Simulation summary

Sb on Sn's site in Cd2SnSiAs4 [I-4] was studied in DD-RSH-CAM, where its (+/0) CTL above the VBM equals 0.98 eV and its (+/0) CTL below the CBM equals 0.00 eV.
A Sn-on-Bi antisite (SnBi) in Bi$_{3}$InSn$_{2}$Se$_{8}$ [C2/m, no. 12] (site 2a at 0 0 0) was studied in r2SCAN+rVV10 with HSE06 band edges (remark: further charges may be stable), where its zero-phonon line for electron capture in charge state 0 equals 0.42 eV, its lattice reorganization energy λ (e⁻ capture, initial q = 0) equals 0.23 eV, its average phonon energy ⟨ħω⟩ for electron trapping at a defect of charge 0 equals 17 meV, its lower bound on the Huang–Rhys factor S for electron capture in charge state 0 equals 13.7 and its classical electron capture barrier for charge state 0 equals 0.04 eV.
a Ge$_{2}$TeSe(100) slab [Pm, no. 6] (terminated by a half-occupied layer of Te, with Ge beneath) was studied in r2SCAN+rVV10, where its work function φ equals 5.31 eV.
Within r2SCAN, a BaSr$_{2}$TiO$_{5}$(012) slab [Immm, no. 71] (Sr-terminated, with BaTiO$_{5}$ beneath) is found to have a surface energy per unit area of 0.95 J m⁻².
The (110) surface of SrSnF6 [Fm-3m] (ending in 2 F over SrSnF2, from the bulk band edges) was studied in HSE06, where its E$_{vac}$ − E$_{VBM}$ equals 11.29 eV.
Within r2SCAN+rVV10, a self-trapped electron in AgMg2InSe4 [Cm] (remark: no self-trapped carrier was found) is found to have a stabilisation energy of the self-trapped state of 0.00 eV.
A random alloy of Gd0.75Y0.25AlO3 [Pnma] was studied in r2SCAN, where its mixing energy per atom (ΔE$_{mix}$) equals 1.3 meV atom⁻¹, its interaction parameter Ω equals 0.034 eV per shared site, its spin magnetisation per atom equals 0.00 Bohr magnetons per atom, its density ρ equals 6.92 g/cc and its V/V$_{Vegard}$ − 1 equals 0.0 %.
Within r2SCAN with HSE06 band edges, the Si vacancy (VSi) in orthorhombic barium silicide [Pnma, no. 62] (site 4c at 0.41 0.25 0.59, in the growth that favours it most) is found to have an E$_{form}$ at the VBM (q = +2) of 0.14 eV, an E$_{form}$ at the VBM (q = +1) of 0.40 eV, an E$_{form}$ at the VBM (q = 0) of 0.95 eV and an E$_{form}$ at the VBM (q = -2) of 3.68 eV.
Within HSE06, an InAl$_{2}$P$_{3}$(010) slab [Cc, no. 9] (InAlP-terminated, with P beneath, from the bulk band edges) is found to have an electron affinity of 3.66 eV.
Within r2SCAN with HSE06 band edges, O on As's site in BeZnSn2As4 [I-4] (in the growth that favours it most) (remark: further charges may be stable) is found to have a formation energy with the Fermi level at midgap of 3.79 eV.
Within r2SCAN with HSE06 band edges, interstitial Mg (Mg$_{i}$) in Mg$_{3}$ZnO$_{4}$ [P-43m, no. 215] (remark: further charges may be stable) is found to have an unpaired-electron count n$_{unp}$ at a net charge of +2 of 0.00 and an unpaired-electron count n$_{unp}$ at a net charge of +1 of 1.
Ru migration by the interstitial mechanism in TiO2 [I41/amd] (anatase, charge +4, unpaired electrons: 2) was studied in HSE06, where its 3D migration barrier equals 1.57 eV.